Computed values

| compound | system | method | remark | result |
|---|---|---|---|---|
| HF2⁻-mediated Si–N bond breaking in the SiF3-NHSiH3 cluster model of silicon nitride in water | 1 further explicit water, etchant at 1 mol/L, associative path | ωB97M-V/SMD//B3LYP-D4 | this method missed its lab check; the vibrations don't confirm a saddle; with so few waters the separated reactants lie too high, so the etchant seems too reactive | ΔE‡_el (separated reactants → TS1, Si-F bond formation) -24.7 kJ/mol |
| the aqueous oxidation of the Si-Si bond of Si(SiH3)(OH)2-SiH3 (a cluster model of silicon) by HO2⁻ | 1 further explicit water, etchant at 1 mol/L, multistep oxidation | ωB97M-V/SMD//B3LYP-D4 | this method missed its lab check; no saddle was found, so a constrained structure stands in for it; with so few waters the separated reactants lie too high, so the etchant seems too reactive | ΔE‡_el (separated reactants → TS1, Si-O bond formation) -47.2 kJ/mol |
| cleavage of the In–N bond by HCl in water for the In(OH)2(H2O)-NHIn(OH)2(H2O) cluster model of InN | 3 further explicit waters, etchant at 1 mol/L, its parts already together, a path on which the metal first binds the new group | ωB97M-V/SMD//B3LYP-D4 | this method missed its lab check; includes the metal's uptake of water; the metal may hold too few waters; forms with a further bridge, which can be much lower, were left out | ΔE‡_el (separated reactants → TS1, In-Cl bond formation) -147.7 kJ/mol; electronic energy ΔEel of the second TS (H transfer with rupture of the In–N bond) referenced to the infinitely separated reactants -117.8 kJ/mol |
| reaction Ge(GeH3)(OH)F-GeH3 + HF2⁻ (Ge-Ge cleavage, aqueous, Ge cluster model) | 3 further explicit waters, etchant at 1 mol/L, associative path | ωB97M-V/SMD//B3LYP-D4 | this method missed its lab check; the vibrations don't confirm a saddle | ΔEel(separated reactants → TS1, Ge–F formation + 2 H transfers) -26.1 kJ/mol |
| the aqueous oxidation of the Si-Si bond of SiF-Si across the dimer of a nine-atom cage cut from Si(100) and capped with H (a cluster model of silicon) by HO2⁻ | 3 further explicit waters, etchant at 1 mol/L, multistep oxidation | ωB97M-V/SMD//B3LYP-D4 | this method missed its lab check; no saddle was found, so a constrained structure stands in for it | ΔE‡_el (separated reactants → TS1, Si-O bond formation) -27.2 kJ/mol |
| the aqueous cleavage of the Ge-Si bond of GeH2(OH)-SiH3 (a cluster model of SiGe) by F⁻ with NH4⁺ | 3 further explicit waters, etchant at 1 mol/L, its parts already together, associative path | ωB97M-V/SMD//B3LYP-D4 | this method missed its lab check; no saddle was found, so a constrained structure stands in for it | ΔE‡_el (separated reactants → TS1, Ge-F bond formation) -11.1 kJ/mol; ΔE(TS2, Ge–Si cleavage) relative to separated reactants 85.1 kJ/mol |
| hydrolytic cleavage of the silicon–nitrogen bond of the SiBN model compound SiF3-NHBH2 by H2O in an aqueous medium | 3 further explicit waters, in pure water, associative path | ωB97M-V/SMD//B3LYP-D4 | this method missed its lab check; no saddle was found, so a constrained structure stands in for it | ΔE‡_el (separated reactants → TS1, Si-O bond formation) -24.7 kJ/mol |
| In–P oxidation by H2O2(aq) in InP modeled as the In(OH)2(H2O)-PH2 cluster | 2 further explicit waters, etchant at 1 mol/L, multistep oxidation | ωB97M-V/SMD//B3LYP-D4 | this method missed its lab check; probably too high, as this functional overestimates saddles with a long O-O bond; includes the metal's uptake of water; the metal may hold too few waters | electronic energy of the first transition state relative to the separated reactants (P-O forms, O-O breaks and H transfer) 70.4 kJ/mol |
| Al–P oxidation by Br2(aq) in AlP modeled as the AlCl2(H2O)-PH2 cluster | 3 further explicit waters, etchant at 1 mol/L, multistep oxidation | ωB97M-V/SMD//B3LYP-D4 | this method missed its lab check; no saddle was found, so a constrained structure stands in for it; includes the metal's uptake of water; the metal may hold too few waters | electronic energy of the first transition state relative to the separated reactants (P-Br forms and Br-Br breaks) -58.3 kJ/mol |